Simulation summary

K3ScV2O8 [P-3m1] was studied in r²SCAN (remark: without LO-TO splitting), where its highest optical phonon frequency at Γ equals 969 cm-1.
Within r²SCAN, LiZr2N3 [Cmcm] (remark: without LO-TO splitting) is found to have a highest optical phonon frequency at Γ of 764 cm-1.
monoclinic PtPdP4 [P2_1/c] was studied in r2SCAN+rVV10 (remark: without LO-TO splitting), where its highest optical phonon frequency at Γ equals 516 cm-1.
Within r²SCAN, tetragonal NaAsF6 [I4/m] (remark: without LO-TO splitting) is found to have a highest optical phonon frequency at Γ of 677 cm-1.
tetragonal Bi2NaO2Cl3 [I4/mmm] was studied in r²SCAN (remark: without LO-TO splitting), where its highest optical phonon frequency at Γ equals 512 cm-1.
Within HSE06, tetragonal CuLi2BN2 [P4_2/mnm] (remark: without LO-TO splitting) is found to have a highest optical phonon frequency at Γ of 1749 cm-1.
Within r²SCAN, orthorhombic SnRb2O3 [Cmcm] (remark: without LO-TO splitting) is found to have a highest optical phonon frequency at Γ of 684 cm-1.
tetragonal TaCaCsO4 [P4/nmm] was studied in r²SCAN (remark: without LO-TO splitting), where its highest optical phonon frequency at Γ equals 778 cm-1.
Within r²SCAN, ilmenite-type ZnSiO3 (remark: without LO-TO splitting) is found to have a highest optical phonon frequency at Γ of 794 cm-1.
Within r²SCAN, Na2LiBe2F7 [P-421m] (remark: without LO-TO splitting) is found to have a highest optical phonon frequency at Γ of 929 cm-1.
Within r²SCAN, NaAgBr2 [P4/mmm] (remark: without LO-TO splitting) is found to have a highest optical phonon frequency at Γ of 167 cm-1.
cubic RbAt [Fm-3m] was studied in r2SCAN+rVV10 (remark: without LO-TO splitting), where its highest optical phonon frequency at Γ equals 74 cm-1.